{"compound": "trigonal BiMg₂CaP", "space_group": "P3m1, #156", "system": "temperature: 300, grain: 50", "method": "Boltzmann equation in PET-MAD, on a structure that the potential relaxed and DFT didn't", "mean lattice thermal conductivity κ_L at 300 K (BTE, machine learning potential) [W m-1 K-1]": 2.74, "MLIP-BTE lattice thermal conductivity κ_L in the best-conducting direction at 300 K [W m-1 K-1]": 2.85, "phonon thermal conductivity κ_ph in the direction where it is lowest, from the Boltzmann equation with an ML potential at 300 K [W m-1 K-1]": 2.52, "ratio of κ_L along the most conductive direction to that along the least conductive at 300 K (Boltzmann transport, ML interatomic potential)": 1.13, "mean phonon thermal conductivity κ_ph at 300 K for isotopically pure material (Boltzmann transport, machine-learned force field) [W m-1 K-1]": 2.76, "average phonon linewidth-to-frequency ratio at 300 K from the Boltzmann transport equation with a machine-learned interatomic potential [%]": 2.01}
{"compound": "trigonal hafnium disulphide", "space_group": "P3̄m1, #164", "system": "temperature: 300", "method": "Boltzmann equation in PET-MAD, on a structure that the potential relaxed and DFT didn't", "mean lattice thermal conductivity κ_L at 300 K (BTE, machine learning potential) [W m-1 K-1]": 11.21, "MLIP-BTE lattice thermal conductivity κ_L in the best-conducting direction at 300 K [W m-1 K-1]": 16.47, "phonon thermal conductivity κ_ph in the direction where it is lowest, from the Boltzmann equation with an ML potential at 300 K [W m-1 K-1]": 0.69, "ratio of κ_L along the most conductive direction to that along the least conductive at 300 K (Boltzmann transport, ML interatomic potential)": 23.76, "mean phonon thermal conductivity κ_ph at 300 K for isotopically pure material (Boltzmann transport, machine-learned force field) [W m-1 K-1]": 11.29, "average phonon linewidth-to-frequency ratio at 300 K from the Boltzmann transport equation with a machine-learned interatomic potential [%]": 2.40}
{"compound": "Mg2Zr2B2TeO12", "space_group": "C2", "system": "temperature: 300", "method": "Boltzmann equation in PET-MAD, on a structure that the potential relaxed and DFT didn't", "mean lattice thermal conductivity κ_L at 300 K (BTE, machine learning potential) [W m-1 K-1]": 7.43, "MLIP-BTE lattice thermal conductivity κ_L in the best-conducting direction at 300 K [W m-1 K-1]": 8.11, "phonon thermal conductivity κ_ph in the direction where it is lowest, from the Boltzmann equation with an ML potential at 300 K [W m-1 K-1]": 7.02, "ratio of κ_L along the most conductive direction to that along the least conductive at 300 K (Boltzmann transport, ML interatomic potential)": 1.16, "mean phonon thermal conductivity κ_ph at 300 K for isotopically pure material (Boltzmann transport, machine-learned force field) [W m-1 K-1]": 7.54, "average phonon linewidth-to-frequency ratio at 300 K from the Boltzmann transport equation with a machine-learned interatomic potential [%]": 1.16}
{"compound": "InS", "space_group": "I4/m", "system": "temperature: 300", "method": "Boltzmann equation in PET-MAD, on a structure that the potential relaxed and DFT didn't", "mean lattice thermal conductivity κ_L at 300 K (BTE, machine learning potential) [W m-1 K-1]": 5.39, "MLIP-BTE lattice thermal conductivity κ_L in the best-conducting direction at 300 K [W m-1 K-1]": 10.59, "phonon thermal conductivity κ_ph in the direction where it is lowest, from the Boltzmann equation with an ML potential at 300 K [W m-1 K-1]": 2.79, "ratio of κ_L along the most conductive direction to that along the least conductive at 300 K (Boltzmann transport, ML interatomic potential)": 3.80, "mean phonon thermal conductivity κ_ph at 300 K for isotopically pure material (Boltzmann transport, machine-learned force field) [W m-1 K-1]": 5.40, "average phonon linewidth-to-frequency ratio at 300 K from the Boltzmann transport equation with a machine-learned interatomic potential [%]": 1.17}
{"compound": "tetragonal MgP₂N₄", "space_group": "I4̄, #82", "system": "temperature: 300", "method": "Boltzmann equation in PET-MAD, on a structure that the potential relaxed and DFT didn't", "mean lattice thermal conductivity κ_L at 300 K (BTE, machine learning potential) [W m-1 K-1]": 28.30, "MLIP-BTE lattice thermal conductivity κ_L in the best-conducting direction at 300 K [W m-1 K-1]": 28.52, "phonon thermal conductivity κ_ph in the direction where it is lowest, from the Boltzmann equation with an ML potential at 300 K [W m-1 K-1]": 27.86, "ratio of κ_L along the most conductive direction to that along the least conductive at 300 K (Boltzmann transport, ML interatomic potential)": 1.02, "mean phonon thermal conductivity κ_ph at 300 K for isotopically pure material (Boltzmann transport, machine-learned force field) [W m-1 K-1]": 28.78, "average phonon linewidth-to-frequency ratio at 300 K from the Boltzmann transport equation with a machine-learned interatomic potential [%]": 1.10}
{"compound": "tetragonal In₃Cu₂AgSe₂S₄", "space_group": "P4̄m2, #115", "system": "temperature: 300", "method": "Boltzmann equation in PET-MAD, on a structure that the potential relaxed and DFT didn't", "mean lattice thermal conductivity κ_L at 300 K (BTE, machine learning potential) [W m-1 K-1]": 1.97, "MLIP-BTE lattice thermal conductivity κ_L in the best-conducting direction at 300 K [W m-1 K-1]": 2.35, "phonon thermal conductivity κ_ph in the direction where it is lowest, from the Boltzmann equation with an ML potential at 300 K [W m-1 K-1]": 1.19, "ratio of κ_L along the most conductive direction to that along the least conductive at 300 K (Boltzmann transport, ML interatomic potential)": 1.98, "mean phonon thermal conductivity κ_ph at 300 K for isotopically pure material (Boltzmann transport, machine-learned force field) [W m-1 K-1]": 1.98, "average phonon linewidth-to-frequency ratio at 300 K from the Boltzmann transport equation with a machine-learned interatomic potential [%]": 3.80}
{"compound": "orthorhombic Rh₂CaO₄", "space_group": "Pnma, #62", "system": "temperature: 300", "method": "Boltzmann equation in PET-MAD, on a structure that the potential relaxed and DFT didn't", "mean lattice thermal conductivity κ_L at 300 K (BTE, machine learning potential) [W m-1 K-1]": 12.37, "MLIP-BTE lattice thermal conductivity κ_L in the best-conducting direction at 300 K [W m-1 K-1]": 23.05, "phonon thermal conductivity κ_ph in the direction where it is lowest, from the Boltzmann equation with an ML potential at 300 K [W m-1 K-1]": 5.24, "ratio of κ_L along the most conductive direction to that along the least conductive at 300 K (Boltzmann transport, ML interatomic potential)": 4.40, "mean phonon thermal conductivity κ_ph at 300 K for isotopically pure material (Boltzmann transport, machine-learned force field) [W m-1 K-1]": 12.45, "average phonon linewidth-to-frequency ratio at 300 K from the Boltzmann transport equation with a machine-learned interatomic potential [%]": 1.42}
{"compound": "ZnGa2GeN4", "space_group": "Pmn21", "system": "temperature: 300", "method": "Boltzmann equation in PET-MAD, on a structure that the potential relaxed and DFT didn't", "mean lattice thermal conductivity κ_L at 300 K (BTE, machine learning potential) [W m-1 K-1]": 93.39, "MLIP-BTE lattice thermal conductivity κ_L in the best-conducting direction at 300 K [W m-1 K-1]": 95.21, "phonon thermal conductivity κ_ph in the direction where it is lowest, from the Boltzmann equation with an ML potential at 300 K [W m-1 K-1]": 92.37, "ratio of κ_L along the most conductive direction to that along the least conductive at 300 K (Boltzmann transport, ML interatomic potential)": 1.03, "mean phonon thermal conductivity κ_ph at 300 K for isotopically pure material (Boltzmann transport, machine-learned force field) [W m-1 K-1]": 102.20, "average phonon linewidth-to-frequency ratio at 300 K from the Boltzmann transport equation with a machine-learned interatomic potential [%]": 0.46}
{"compound": "rhombohedral ScSbTe₃", "space_group": "R3m, #160", "system": "temperature: 300", "method": "Boltzmann equation in PET-OMAD, on a structure that the potential relaxed and DFT didn't", "mean lattice thermal conductivity κ_L at 300 K (BTE, machine learning potential) [W m-1 K-1]": 2.33, "MLIP-BTE lattice thermal conductivity κ_L in the best-conducting direction at 300 K [W m-1 K-1]": 2.91, "phonon thermal conductivity κ_ph in the direction where it is lowest, from the Boltzmann equation with an ML potential at 300 K [W m-1 K-1]": 1.16, "ratio of κ_L along the most conductive direction to that along the least conductive at 300 K (Boltzmann transport, ML interatomic potential)": 2.50, "mean phonon thermal conductivity κ_ph at 300 K for isotopically pure material (Boltzmann transport, machine-learned force field) [W m-1 K-1]": 2.36, "average phonon linewidth-to-frequency ratio at 300 K from the Boltzmann transport equation with a machine-learned interatomic potential [%]": 1.77}
{"compound": "orthorhombic CaSr₅As₄", "space_group": "Fdd2, #43", "system": "temperature: 300", "method": "Boltzmann equation in PET-MAD, on a structure that the potential relaxed and DFT didn't", "mean lattice thermal conductivity κ_L at 300 K (BTE, machine learning potential) [W m-1 K-1]": 0.95, "MLIP-BTE lattice thermal conductivity κ_L in the best-conducting direction at 300 K [W m-1 K-1]": 1.02, "phonon thermal conductivity κ_ph in the direction where it is lowest, from the Boltzmann equation with an ML potential at 300 K [W m-1 K-1]": 0.85, "ratio of κ_L along the most conductive direction to that along the least conductive at 300 K (Boltzmann transport, ML interatomic potential)": 1.20, "mean phonon thermal conductivity κ_ph at 300 K for isotopically pure material (Boltzmann transport, machine-learned force field) [W m-1 K-1]": 0.95, "average phonon linewidth-to-frequency ratio at 300 K from the Boltzmann transport equation with a machine-learned interatomic potential [%]": 2.34}
{"compound": "rhombohedral CdMgS₂", "space_group": "R3m, #160", "system": "temperature: 300", "method": "Boltzmann equation in PET-MAD, on a structure that the potential relaxed and DFT didn't", "mean lattice thermal conductivity κ_L at 300 K (BTE, machine learning potential) [W m-1 K-1]": 8.34, "MLIP-BTE lattice thermal conductivity κ_L in the best-conducting direction at 300 K [W m-1 K-1]": 10.54, "phonon thermal conductivity κ_ph in the direction where it is lowest, from the Boltzmann equation with an ML potential at 300 K [W m-1 K-1]": 3.93, "ratio of κ_L along the most conductive direction to that along the least conductive at 300 K (Boltzmann transport, ML interatomic potential)": 2.68, "mean phonon thermal conductivity κ_ph at 300 K for isotopically pure material (Boltzmann transport, machine-learned force field) [W m-1 K-1]": 8.72, "4ph share of the total scattering rate of heat-carrying phonons at 300 K (phonon BTE with an ML potential) [%]": 15.9}
{"compound": "orthorhombic Lu₂Br₅Cl", "space_group": "Pnc2, #30", "system": "temperature: 300", "method": "Boltzmann equation in PET-MAD, on a structure that the potential relaxed and DFT didn't", "mean lattice thermal conductivity κ_L at 300 K (BTE, machine learning potential) [W m-1 K-1]": 0.78, "MLIP-BTE lattice thermal conductivity κ_L in the best-conducting direction at 300 K [W m-1 K-1]": 0.99, "phonon thermal conductivity κ_ph in the direction where it is lowest, from the Boltzmann equation with an ML potential at 300 K [W m-1 K-1]": 0.56, "ratio of κ_L along the most conductive direction to that along the least conductive at 300 K (Boltzmann transport, ML interatomic potential)": 1.77, "mean phonon thermal conductivity κ_ph at 300 K for isotopically pure material (Boltzmann transport, machine-learned force field) [W m-1 K-1]": 0.78, "average phonon linewidth-to-frequency ratio at 300 K from the Boltzmann transport equation with a machine-learned interatomic potential [%]": 3.28}